crystal & symmetry & system & method & result & measured \\
\hline
Y2Ba3S6 & I4/mmm & +2.25% shear deformation between [100] and [001] & PET-MAD-S 1.6+D3(BJ) (machine-learned potential) & energy relative to the unstrained cell 0.617 meV/atom; shear stress 0.287 GPa & - \\
NiAg & P4/mmm & - & PBEsol & volume 13.4 Å³/atom & - \\
VTa2N3 & P-6 & using the Ta2NbN3 cell parameters & LAK & computed band gap 0.00 eV & - \\
ZnMnCd2Te4 & Cm & - & rSCAN & computed band gap 1.23 eV & - \\
PtPdSnSi & Pmc21 & on the lattice of PtPdGeSi & PBEsol & mean distance to the nearest neighbour 2.426 Å; mean distance from the Sn site to its 8 nearest neighbours 2.667 Å & - \\
GaNaSi2O6 & C2/c & +1.5% uniaxial deformation along [010] & PBE & longest distance from Ga to its first shell of neighbours 2.140 Å; mean transverse strain -0.346 % & - \\
SnFeBa2O6 & Pmmm & - & PBEsol & energy of formation -2.13 eV/atom & - \\
SnFeCu2S4 & I-42m & - & RPBE & net moment 0.49 μB/atom & - \\
BiSnSbTe4 & - & nanosheet & PBE & electron affinity 4.35 eV & - \\
CdMn5Se & P4/mmm & +1.6% (001) biaxial strain & PBEsol & strain normal to the (001) plane -1.670 % & - \\
cubic TiO2 & Fm-3m & at p = 6 GPa & PBEsol & computed band gap 1.08 eV & TiO2 (phase not stated) at ambient pressure: band gap 3.0 eV (bulk) \\
NbTaCN & P3m1 & -2.4% (0001) biaxial strain & PBEsol & volume 10.3 Å³/atom & - \\